Task: estimate the r²SCAN+rVV10//rev-vdW-DF2 result for the reaction Ir(EtCp)(CO)2* → Ir(cyclo[C(CHCH3)CHCHCHCH])(CO)2* + H* on Ir(111) precovered with 1.9 (EtCp) per nm² (1.61 nm² cell) (remark: the same calculation in rev-vdW-DF2 missed its lab check on clean surfaces' barriers; an adsorbate's ring lies on the surface, and has nearly left its metal).
Answer: intrinsic activation energy of the surface step, from the adsorbed reactant 0.54 eV

Q: What does HSE06 on r²SCAN geometries give for an O atom (bonded to 3 In and 1 Ga; 2.69 Å from the defect) at an O vacancy (charge +2; the missing O was bonded to 2 In and 2 Ga; nearest metals Ga at 2.3 Å, Ga at 2.3 Å, In at 2.4 Å, In at 2.4 Å and In at 3.6 Å) in indium gallium oxide (amorphous, 2 In per 1 Ga) (remark: such values missed their lab check; a learned potential made the glass)?
A: The ¹⁷O QCC (C_Q) is 2.74 MHz.

Task: estimate the HISS result for interstitial W in monoclinic HfO2 [P21/c] (net spin 0 μB at charge +4 and 1 μB at charge +3) (remark: the spin is unsure; a lower electronic state was found; an unsure charge correction; such values missed their lab check).
Answer: FWHM at 0 K of the luminescence from electron capture by a centre of charge +4 0.52 eV

Q: What does DFT-r2SCAN give for wurtzite CdS (P6₃mc) in which I replaces 6.25% of the S atoms, a dopant density of 1.2×10²¹ cm⁻³ (ordered neutral dopants, r2SCAN+rVV10 lattice parameters of the pristine host, spin-orbit coupling neglected) (remark: not checked against measurements)?
A: The Ω_cell × rms electron–dopant matrix element Mkk′ for k and k′ 0.47 Å⁻¹ apart at 0.85 eV from the band edge is 46 eV Å³.

Task: estimate the DFT-r2SCAN result for an O atom (bonded to 2 In and 2 Zn; 3.36 Å from the defect) at interstitial H (charge -1; as a hydroxyl; nearest metals Zn at 2.5 Å, In at 2.8 Å, Zn at 2.9 Å, Zn at 3.1 Å and In at 3.1 Å) in amorphous In-Zn oxide (In:Zn = 1:2) (remark: such values missed their lab check; a learned potential made the glass; it may ionize in a larger cell; metals trap two of the electrons, and in HSE06 such forms are almost never as stable as charge +1).
Answer: ¹⁷O QCC (C_Q) 4.63 MHz and electric field gradient asymmetry parameter 0.19

Task: estimate the harmonic transition-state theory on r²SCAN+rVV10//rev-vdW-DF2 result for H2* dissociation to 2 H* on Rh(211) + 2.2 hfac/nm² (1.78 nm² cell, hfac: hexafluoroacetylacetonate) (remark: the same calculation in rev-vdW-DF2 missed its lab check on clean surfaces' barriers; it may split as it lands; the search may have missed a lower arrangement of the layer; the slab's lower magnetic state isn't used).
Answer: log10 of the forward rate constant in s⁻¹ at 200 °C 13.0, log10 of the forward rate constant in s⁻¹ at 300 °C 13.1 and log10 of the forward rate constant in s⁻¹ at 400 °C 13.1

Task: estimate the r²SCAN on HSE06 geometries result for Be substituting for B next to Be substituting for B in h-BN [P63/mmc] (at the measured lattice, charge +1, spin 3/2, about C1 symmetry, nucleus: N with 1 B at 1.43 Å and 2 Be at 1.58 to 1.62 Å, with the most spin) (remark: in a test radical the isotropic part was over 25% off the all-electron value).
Answer: ¹⁴N isotropic hyperfine coupling constant 14.6 MHz and nitrogen-14 anisotropic hyperfine parameter (A∥ − a)/2 11.1 MHz

Task: estimate the DFT-HSE06 result for C substituting for O next to an interstitial H atom in ordered Hf0.5Zr0.5O2 [Pc] (O site, CN = 2 Hf + 2 Zr, ⟨d⟩ = 2.19 Å, M = 1 μB (q = 0) and 0 μB (q = -1), metastable geometry for q = 0) (remark: one charge is never the lowest (negative U); such energies were too low in their lab check).
Answer: vertical emission energy for radiative electron capture at charge state 0 2.05 eV and vertical optical ionization energy, electron to the conduction band, initial charge state -1 4.18 eV

Task: estimate the harmonic transition-state theory on RPBE//rev-vdW-DF2 result for the reaction SiH4* → SiH3* + H* on Si-terminated tetragonal MoSi2(112) precovered with 2.4 (CH3)3CN per nm² (1.65 nm² cell).
Answer: 300 °C reverse rate constant per site at unit coverages, log10(k/s⁻¹) -2.4 and log₁₀ of the reaction probability per gas-surface collision at 300 °C, without blocking by the layer -17.0

Task: estimate the one-shot HSE06 on r²SCAN+rVV10 orbitals and geometries result for a free-standing (101) film of 6 cation layers cut from tetragonal (P42/nmc) Hf0.5Zr0.5O2 (indexed on a 3.6 × 3.6 × 5.2 Å cell, Hf and Zr in alternate planes, bare, doped with 2 Sc for Hf and 1 O vacancy per 45 Å² cell, dopants in the second cation layer) (remark: the same calculation in r2SCAN+rVV10 missed its lab check; the doped film is only metastable; the doped film is only metastable with the dopants in the middle; includes a rearrangement of a face with the dopants in the middle).
Answer: segregation energy from the film center, negative if favorable -0.518 eV per Sc

Task: estimate the PBEsol + Landauer transport result for Ru substituting for Ni at the (011) twin boundary in MnP-type NiSi (3.01 solute atoms per nm²) (remark: the same calculation in r2SCAN missed its lab check on pure metals' clean boundaries; may not be converged).
Answer: impurity-induced excess boundary resistance (resistance × area) 0.43 fΩ m², areal resistance 2.21 fΩ m², ⟨R⟩, average electron reflection probability 55.7 % and Landauer conductance per unit area 0.2526 ×10¹⁵ S/m²

Q: What does DFT-HSE06 give for an O vacancy with added H near the interface of amorphous La2O3 on amorphous SiO2 (1.8 Å into the amorphous La2O3 from interface 1) (remark: one site in one model; the passivant doesn't stay bonded at the defect)?
A: The net magnetic moment (spin only) in charge state +2 is 1 μ_B, the d(H–O), shortest bond of the H atom, q = +2 is 0.977 angstrom, the intrinsic atomic orbital (IAO) partial charge of H in charge state +2 is 0.36 e and the Hirshfeld spin population of the most spin-polarized atom, La, charge state +2 is 0.34 μ_B.

Q: What does RPBE//r²SCAN+rVV10 give for the reaction CH3* + H* → CH4(g) (recombinative desorption) at two top atoms that face each other across a trough (Si-CH3 and Si-H) on otherwise H-passivated Si(110) surface (surface supercell of 1.25 nm²) (remark: not checked against measurements)?
A: The E_rxn to fully separated products is 1.48 eV, the surface reaction energy excluding product desorption is 1.53 eV and the desorption energy E_des (gaseous product) is -0.05 eV.

Task: estimate the LDA + Kubo-Greenwood on PBEsol geometries result for randomly distributed substitutional Co on Si sites in CoSi2 [Fm-3m] (18% Si-site defects, equivalent to 12.1 in every 100 lattice sites, spins initialized ferromagnetically, lattice vibrations neglected, direction-averaged).
Answer: single-spin-channel residual resistivity ρ0 (spin parallel to the initial magnetisation) 300 μΩ-cm and residual electrical resistivity of the down-spin subband alone (initial moments taken as spin up) 420 μΩ-cm

Task: estimate the r²SCAN ΔSCF on r²SCAN+rVV10 geometries result for a surface O atom (bonded to H and Si, and to Zn of the adsorbate; 0.1 Å below the adsorbate-free surface's top heavy atom) beside reacted ZnEt2 (split into C2H5Zn (on Ge and O) and C2H5 (on Si)) on Si0.5Ge0.5(100) passivated with OH on the Si end and H on the Ge end of every dimer, switching sides from one dimer to the next in the row (surface coverage 0.82 nm⁻²) (remark: its lab check passed, but had no case like this; one random arrangement of the alloy; other products may be lower).
Answer: O 1s BE (vs. E_vac of the adsorbate-free surface, one-point calibration to experiment) 537.11 eV

Task: estimate the RPBE result for In diffusion along the Σ7 (21-30)[0001] symmetric tilt grain boundary in hcp Ru (remark: the same calculation in r2SCAN missed its lab check).
Answer: activation energy Q for diffusion parallel to [0001], incl. any defect formation 3.31 eV

Task: estimate the PBEsol (partly with r²SCAN force constants) + T-matrix and Boltzmann transport result for Ga substituting for Be in wurtzite BeO [P63mc] (direction-averaged, q = -1, n_def = 1e20 cm⁻³, carrier-phonon scattering not included) (remark: the same calculation in r2SCAN missed its lab check on dopants that give free carriers; the defect's scattering is probably a little low).
Answer: drop in κ_lat at T = 300 K 69 % and additional thermal resistivity at 300 K 6.0 m K/kW

Task: estimate the DD-PBE0 on HSE06 geometries result for Ge on Zr's site next to Si on Zr's site in monoclinic ZrO2 [P21/c] (charge +1, spin 1/2, about C1 symmetry, nucleus: Zr with 7 O at 2.04 to 2.29 Å, 2.19 Å from the atom with the most spin).
Answer: ⁹¹Zr quadrupole coupling constant CQ -30.0 MHz and N↑ − N↓ in the atom's Voronoi cell -0.003 electrons

Q: What does r²SCAN+rVV10 on r²SCAN geometries give for an interstitial Y atom in Si-rich hydrogenated amorphous silicon nitride (a-SiN:H) containing 13 at.% H (EF at midgap) (remark: not checked against measurements; the glass is a bond-switching model)?
A: The most stable charge state is 1 e.

Task: estimate the optB86b-vdW on r²SCAN geometries result for vacancy-assisted Cd migration in Al3Ti [I4/mmm] (substitutional on the Al site, paired with V_Al) (remark: the same calculation in r2SCAN missed its lab check; an upper bound).
Answer: activation energy of diffusion at a fixed vacancy concentration 0.62 eV

Task: estimate the r²SCAN+rVV10 result for an interstitial N atom in B1 PbS.
Answer: N–S nearest-neighbour bond length for charge -1 1.70 angstrom

Q: What does RPBE on r²SCAN geometries give for a Ge substitutional in W [Pm-3n] (lowest-energy inequivalent site) (remark: not checked against measurements)?
A: The solution energy of Ge relative to bulk Ge is 0.94 eV.

Task: estimate the HSE06 ΔSCF on r²SCAN geometries result for B substituting for C next to Mg substituting for Si in 4H-SiC (4H polytype, charge -1, on the C site with 4 Si at 1.89 Å and the Si site with 4 C at 1.89 to 1.90 Å, atom: Si with 3 C at 1.87 to 1.91 Å and 1 B at 1.92 Å, 1.9 Å from the defect) (remark: such values missed their lab check; the frozen core may make Si's shifts 10 to 20% too large).
Answer: Si 2p core-level shift relative to the same site in the perfect crystal -0.77 eV and Si 2p core-level binding energy shift relative to the average over Si sites in the perfect crystal -0.79 eV

Q: What does DFT-HSE06 give for B substituting for Al next to Mg substituting for Al in w-AlN (charge 0, spin 1/2, about Cs symmetry, nucleus: B with 3 N at 1.47 to 1.54 Å, part of the defect, 2.77 Å from the atom with the most spin) (remark: in a test radical the isotropic part was over 25% off the all-electron value)?
A: The ¹¹B Fermi contact term A_iso is -0.29 MHz and the dipolar hyperfine coupling T of ¹¹B (A∥ = a_iso + 2T) is 0.67 MHz.

Q: What does binary-encounter-Bethe (BEB) theory on G0W0 levels//ωB97X-D3(BJ) give for gaseous Re(OH) (name: hydroxorhenium) (remark: not checked against measurements)?
A: The total ionisation cross section σ_ion for 8 eV electrons is 0.205 Å², the total ionisation cross section σ_ion for 10 eV electrons is 0.811 Å², the total ionisation cross section σ_ion for 12 eV electrons is 1.79 Å², the total ionisation cross section σ_ion for 15 eV electrons is 3.22 Å², the total ionisation cross section σ_ion for 20 eV electrons is 5.17 Å² and the total ionisation cross section σ_ion for 30 eV electrons is 7.39 Å².

Q: What does r²SCAN+rVV10 give for the band of the N-N stretch of NH2 bonded to N (one mode per cell) at the reacting site after the step O-MoCl4* + N2H4 → O-MoCl3(NHNH2)* + HCl (earlier: MoCl5 binds at O-H and loses Cl as HCl) on hydroxylated (101) face of α-cristobalite SiO2 with 4.9 OH nm⁻² present as single silanols (simulation cell of 1.6 nm²) (remark: such values missed their lab check in r2SCAN+rVV10; the product may have lower forms)?
A: The ν̃_harm is 1287 1/cm and the harmonic frequency with H replaced by D is 1316 1/cm.

Q: What does PW6B95-D3(BJ)//ωB97X-D3(BJ) (ωB97X-V for some structures) give for the gas-phase oxidative addition Ru(cymene) + Si2H6 → Ru(cymene)(SiH3)2 (cymene: p-cymene) (remark: the same calculation in ωB97M-V missed its lab check on transition metals' reaction enthalpies; a species has a lower, rearranged form; a species is a high-lying triplet, not what would really form)?
A: The ΔH_rxn at 298 K is -170.1 kJ mol⁻¹.

Q: What does DFT-r2SCAN give for Ge on C's site next to interstitial H in C [Fd-3m] (net spin 0 μB at charge +1 and 1 μB at charge 0) (remark: it has rearranged away from the named sites; the pair isn't bound at some charges; such values missed their lab check)?
A: The FWHM at 0 K of the luminescence from electron capture by a centre of charge +1 is 0.51 eV and the emission bandwidth at 0 K for hole capture by a center of charge 0 is 0.17 eV.

Q: What does r²SCAN ΔSCF give for a Ga atom (with a share of the trapped electrons; neighbours O at 1.88, 1.90 and 1.97 Å; nearest metal Ga at 2.49 Å; 1.21 Å from the defect) at an O vacancy (charge 0; the missing O was bonded to 3 Ga; nearest metals Ga at 1.2 Å, Ga at 1.7 Å, Ga at 2.6 Å, Ga at 3.1 Å and Ga at 3.1 Å) in gallium zinc oxide (amorphous, 5 Ga per 1 Zn) (remark: not checked against measurements; a learned potential made the glass; includes a lasting rearrangement of the glass)?
A: The EB(Ga 2p) − ⟨EB(Ga 2p, defect-free film)⟩ is -0.27 eV.

Q: What does r²SCAN+rVV10 give for the 8-cation-layer unsupported (100) slab of anatase TiO2 (space group I41/amd) (2×1 surface supercell (72 Å²), each surface carrying 3 additional O as peroxo species) (remark: not checked against measurements; the k-mesh can miss a band edge)?
A: The average bulk-based EA of the two surfaces is 5.10 eV.

Q: What does DFT-r2SCAN give for Mn at the coincidence interface between Rh(111) and bcc Ta(110) (Γ = 1/0.75 atoms/nm², 6:5 interface supercell, twisted by 19.5°, Ta lattice strained -0.4% and -2.4%) (remark: this method missed its lab check; an idealized interface, with no sites tried inside the Ta; the host has moments that may be an artifact; the conductor would break within itself first)?
A: The Rice-Wang embrittlement energy per solute atom, signed negative for embrittlers and positive for cohesion enhancers, solute ending up on the Rh fracture surface is -0.20 eV and the solute-induced change in work of separation, with the solute on the Rh side after fracture is -0.04 J/m^2.

Task: estimate the rev-vdW-DF2//r²SCAN+rVV10 result for the reaction O-H* + BF3 → O-BF2* + HF (first ligand exchange) on hydroxylated α-Al2O3(0001), with 15.3 bridging OH per nm² (1.37 nm² cell) (remark: not checked against measurements).
Answer: reactant adsorption energy (negative if bound) -1.41 eV, final-state energy with the by-product desorbed, referenced to the isolated reactants -0.15 eV, ΔE (separated reactants → adsorbed products, before desorption) -0.84 eV and desorption energy of the gaseous byproduct 0.69 eV